First-principles data

Crystal, Space group, System, Functional, Remark, Enthalpy of dissolution of the solute from its elemental form [eV]
Fe7C3, No. 62, Sb as a dilute alloying solute, r²SCAN, it replaces C; with a chemical potential of 0.0 eV for the replaced atom, 3.24
orthorhombic Cu2GeSe3, Imm2, dilute P solute, r²SCAN, it replaces Se; with a chemical potential of -0.48 eV for the replaced atom, -0.28
TiFeP, Pnma, dilute Cu solute, r²SCAN, it replaces Fe; with a chemical potential of -0.33 eV for the replaced atom, 0.33
ZrPtSi, Pnma, dilute B solute on Si's site, r²SCAN, with a chemical potential of -1.29 eV for the replaced atom, 0.18
B33 TiNi, -, Si as a dilute alloying solute, r²SCAN, it replaces Ni; with a chemical potential of -0.76 eV for the replaced atom, -1.08
Cr5Ge3, I4/mcm, dilute Sn solute, r²SCAN, it replaces Ge; with a chemical potential of -0.03 eV for the replaced atom, 0.76
SrAg4Sb2, No. 166, Co as a dilute alloying solute, r²SCAN, it replaces Ag; with a chemical potential of 0.0 eV for the replaced atom, 0.93
SrMo6S8, No. 148, Au as a dilute alloying solute, r²SCAN, it replaces S; with a chemical potential of -1.55 eV for the replaced atom, 0.99
orthorhombic RuB2, -, Cu as a dilute alloying solute, r²SCAN, it replaces Ru; with a chemical potential of -0.94 eV for the replaced atom, 1.85
hexagonal MnPtGa, No. 194, Zr as a dilute alloying solute, r²SCAN, it replaces Mn; with a chemical potential of -0.53 eV for the replaced atom, -1.27
Mn6Ge2B, No. 189, Si as a dilute alloying solute, r²SCAN, it replaces B; with a chemical potential of -0.89 eV for the replaced atom, -1.16
Y5Si4, Pnma, dilute Ti solute, r²SCAN, it replaces Y; with a chemical potential of -0.44 eV for the replaced atom, -0.24
WFe2 Laves phase, -, Al as a dilute alloying solute, r²SCAN, it replaces Fe; with a chemical potential of 0.0 eV for the replaced atom, -0.95
C49 TiSi2, Cmcm, dilute B solute on Si's site, r²SCAN, with a chemical potential of -0.05 eV for the replaced atom, 0.28
SrRuO3, I4/mcm, dilute Sb solute, r²SCAN, it replaces Ru; with a chemical potential of -1.12 eV for the replaced atom, -2.09
Ni20Ga3B6, No. 225, Al as a dilute alloying solute, r²SCAN, it replaces Ga; with a chemical potential of -1.01 eV for the replaced atom, -1.86